r2SCAN+D3(BJ) run on FrAgCu2Se2 (space group C2/m), +1% biaxial strain in the (010) plane finished: lowest optical phonon at the zone centre (negative if imaginary) = 44.56 cm⁻¹, mean electronic relative permittivity = 4.926, long-wavelength refractive index (mean over directions) = 2.220
DFT (PBEsol) run on hexagonal Mg₄TeSe₃ (space group P6₃mc, hexagonal) finished: electron effective mass = 0.18 electron masses
PET-OMAD-S (machine-learned potential) run on CdZnAl4O8 (space group F-43m) finished: longitudinal speed of sound in a polycrystal = 7.841 km/s, transverse speed of sound in a polycrystal = 4.102 km/s, elastic Debye temperature = 633.3 K
PBEsol+DMFT run on orthorhombic CrC₄ (space group Pnnm, orthorhombic), on the lattice of CrB4 finished: largest lasting moment of a d shell in the paramagnet = 0.276 μB, largest instantaneous moment of a d shell = 1.869 μB, mass enhancement of the quasiparticles = 1.240
MS-B86bl run on rhombohedral AlIn₅P₆ (space group R3, rhombohedral) finished: calculated smallest direct gap = 1.395 eV
r2SCAN+rVV10 run on RuRh2Pt (space group I-4m2) finished: density of states within about 0.2 eV of the Fermi level = 1.160 states/eV per atom, mean Fermi velocity = 4.635 10⁵ m/s
M06-SX run on rhombohedral ScTlF₆ (space group R3̄, rhombohedral), +2.4% uniaxial strain along [0001] finished: calculated smallest direct gap = 6.987 eV
DD-r2SCANH+SOC run on tetragonal WMo₃S₁₂ (space group P4, tetragonal) finished: calculated band gap = 1.76 eV
DFT (PBEsol) run on orthorhombic SnInAuZr (space group Pmmm, orthorhombic) finished: formation energy = -0.43 eV per atom
DFT-LDA run on Pt2Mo-type Ni₂Mo (space group Immm, orthorhombic) finished: formation energy = -0.13 eV per atom
r2SCAN meta-GGA run on monoclinic Zn₃Ba₂ (space group C2/m, monoclinic) finished: volume = 29.8 Å³ per atom
DFT (PBEsol) run on Ti4Mg3 (space group P6/mmm) finished: volume = 18.3 Å³ per atom
GAM run on triclinic Sn₂PbZnP₃Sb (space group P1, triclinic), +0.5% biaxial strain in the (100) plane (remark: without LO-TO splitting) finished: highest zone-center phonon = 312 cm⁻¹
DFT-LDA run on orthorhombic PtRhRuNb (space group Pmmm, orthorhombic) finished: volume = 14.2 Å³ per atom
r2SCAN meta-GGA run on tetragonal PdHfHg (space group P4/nmm, tetragonal) finished: volume = 19.4 Å³ per atom
DFT (PBEsol) run on triclinic AlInHg₂F₄ (space group P1, triclinic) (remark: doubtful) finished: mean electronic relative permittivity = 8.455, long-wavelength refractive index (mean over directions) = 2.908
r2SCAN meta-GGA run on tetragonal SnVZr (space group P4/nmm, tetragonal) finished: resistivity times mean free path, ρλ (along c) = 32.66 10⁻¹⁶ Ω m²
SevenNet-0 (machine-learned potential) run on tetragonal AlBaSr₂ (space group P4mm, tetragonal) finished: volume = 45.1 Å³ per atom
DFT (PBEsol) run on monoclinic WSrCa₂O₆ (space group C2/m, monoclinic) finished: volume = 13.8 Å³ per atom
r2SCAN meta-GGA run on rhombohedral BiInLu₂O₆ (space group R3, rhombohedral) finished: hole mass (harmonic mean over directions) = 2.846 m_e
rVV10 run on HfSnSe2Te2 (space group P-3m1) (remark: without LO-TO splitting) finished: highest zone-center phonon = 223 cm⁻¹
r2SCAN+rVV10 run on FeRuSi2 (space group P4/mmm) finished: calculated band gap = 0.00 eV
GFN1-xTB (tight binding) run on monoclinic ZnBe₃SeTe₃ (space group Pm, monoclinic), +1% biaxial strain in the (100) plane finished: energy relative to the unstrained cell = 2.355 meV/atom, mean in-plane stress, positive in tension = 1.686 GPa
DFT (PBEsol) run on tetragonal NiPtRuW (space group I4̄m2, tetragonal) finished: formation energy = -0.17 eV per atom
r2SCAN meta-GGA run on monoclinic Sn₂Zn₂Se₃Te (space group Cm, monoclinic) finished: formation energy = -0.45 eV per atom
r2SCAN meta-GGA run on monoclinic YInSc₂N₄ (space group P2/m, monoclinic) finished: formation energy = -1.56 eV per atom
PET-OMat-S (machine-learned potential) run on trigonal InAl₂P₃ (space group P3m1, trigonal) finished: volume = 22.6 Å³ per atom
DFT-LDA run on Pb4Cu2SeTe5 (space group P3m1) (remark: doubtful: it includes the strain energy of another functional's geometry) finished: formation energy = -0.16 eV per atom
DFT-LDA run on trigonal Sc₂Sn₂S₅ (space group P3̄m1, trigonal) (remark: without LO-TO splitting) finished: highest zone-center phonon = 338 cm⁻¹
DFT-LDA run on monoclinic Sn₂LiI₅ (space group C2, monoclinic) finished: transverse speed of sound in a polycrystal = 1.381 km/s, elastic Debye temperature = 140.3 K
vdW-DF-cx run on SrIn2P2 (space group R-3m) (remark: doubtful: it includes the strain energy of another functional's geometry) finished: formation energy = -0.62 eV per atom
DFT (PBEsol) run on IrPt (space group R-3m), on the lattice of IrRh finished: resistivity from phonons at 300 K (in the basal plane) = 6.633 μΩ cm, resistivity from phonons at 300 K (along c) = 5.645 μΩ cm, electron-phonon coupling constant λ = 0.398, electrons' mean free path at 300 K = 7.097 nm